DFT results

r2SCAN meta-GGA gives a neutral silicon vacancy in Al4Pd2LaSi in P4/nmm (32-atom cell, from the pure elements) an E_f of 2.37 eV.

MGGAC predicts that the (10-11) surface of IrPt in R-3m (9.5 Å film) has a near-Fermi-level density of states (DOS, window half-width ≈ 0.2 eV) of 1.262 states/eV per atom.

HSE06 hybrid DFT predicts that gold at the platinum position (site 2 of 3) in Pt3Sr in C2/m (1 in 27) (remark: doubtful: it includes the strain energy of another functional's geometry) has an energy of substitution of 0.09 eV.

CAM-B3LYP gives copper at the hafnium position in cotunnite hafnia (12.5% Cu) a theoretical ε(lowest unoccupied) − ε(highest occupied) of 4.366 eV, a total spin moment per cell of 1 μB and a maximum atom-resolved spin moment of 0.512 μB.